{"compound": "intermetallic Mg5Ag4Al", "space_group": "P4/mmm", "method": "r²SCAN", "formation energy [eV/atom]": -0.15}
{"compound": "SrCaPd2As2", "space_group": "P-3m1", "method": "r²SCAN", "unscreened intraband plasma energy [eV]": 4.79, "lowest of the three principal unscreened plasma energies [eV]": 1.19, "lowest volume plasmon energy Ep [eV]": 3.42, "width of the transparent region above the plasmon frequency [eV]": 0.00, "solar energy absorption of an opaque layer [%]": 49, "daylight transmittance of a 10 nm film [%]": 44}
{"compound": "lanthanum beryllium indium sulfide La3BeInS7", "space_group": "P6_3", "method": "r²SCAN", "formation energy [eV/atom]": -1.87}
{"compound": "KNaLaNbO5", "space_group": "P4/nmm", "method": "r²SCAN", "K/G": 2.08, "speed of sound (longitudinal) [km/s]": 5.39, "transverse speed of sound [km/s]": 2.92, "average sound velocity [km/s]": 3.25, "T_Debye [K]": 389, "lower limit of lattice thermal conductivity [W/m·K]": 1.0}
{"compound": "C9H8O4S", "space_group": "P-1", "method": "r2SCAN+rVV10", "second-order elastic constant C44 [GPa]": 10.1, "second-order elastic constant C55 [GPa]": 12.6, "second-order elastic constant C66 [GPa]": 8.0, "second-order elastic constant C14 [GPa]": 1.9, "second-order elastic constant C15 [GPa]": 7.0, "second-order elastic constant C16 [GPa]": 3.6}
{"compound": "intermetallic MgInGa4", "space_group": "Immm", "method": "r²SCAN", "average volume per atom [Å³/atom]": 20.3}
{"compound": "SrAl3CmO7", "space_group": "Cmm2", "method": "r²SCAN", "average volume per atom [Å³/atom]": 13.3}
{"compound": "intermetallic ScRuIn2", "space_group": "Cmcm", "method": "r²SCAN", "N_3d(EF) of Sc in states/(eV·Sc atom)": 0.44, "N_4d(EF) of Ru in states/(eV·Ru atom)": 0.43, "N_5s(EF) of In in states/(eV·In atom)": 0.040, "N_5p(EF) of In in states/(eV·In atom)": 0.27}
{"compound": "plutonium titanium oxide PuTiO5", "space_group": "C2/m", "method": "r2SCAN+U", "hull distance [meV atom⁻¹]": 147, "density [g/cm³]": 6.85}
{"compound": "CsReCl2F6", "space_group": "P21/c", "method": "r²SCAN", "hull distance [meV atom⁻¹]": 51, "atomisation energy per atom [eV/atom]": 3.71, "density [g/cm³]": 3.97, "heat of formation with spin-orbit effects included [eV/atom]": -2.102}
{"compound": "intermetallic ZrVFe4", "space_group": "F-43m", "method": "r²SCAN", "unscreened intraband plasma energy [eV]": 3.48, "lowest volume plasmon energy Ep [eV]": 9.46, "−ε′/ε″ (633 nm)": 0.11, "solar energy absorption of an opaque layer [%]": 39, "daylight transmittance of a 10 nm film [%]": 18, "average interband ε₂ between 800 and 2500 nm": 44}
{"compound": "magnesium nickel fluoride MgNi3F8", "space_group": "R-3m", "method": "r2SCAN+U+rVV10", "band gap pressure coefficient [meV/GPa]": -15.3, "computed dE_g/d ln V [eV]": 0.64, "computed derivative of the smallest direct gap with respect to ln V [eV]": -0.12, "d(log moment)/d(log volume)": 0.00, "bulk modulus [GPa]": 41.8}
{"compound": "calcium gold arsenide Ca2AuAs", "space_group": "Amm2", "method": "r2SCAN+rVV10", "computed Eg (with SOC) [eV]": 0.00}
{"compound": "radium iron americium oxide RaFe2AmO5", "space_group": "P4/nmm", "method": "r2SCAN+U", "formation energy [eV/atom]": -2.40}
{"compound": "intermetallic BaLa8Ir5", "space_group": "C2/m", "method": "r²SCAN", "net magnetic moment μ [μ_B/atom]": 0.03}
{"compound": "intermetallic Mg8Pd2Sn3", "space_group": "Cmmm", "method": "r²SCAN", "worst-axis resistivity scaling figure of merit ρ0 × λ [×10⁻¹⁶ Ω m²]": 45.5}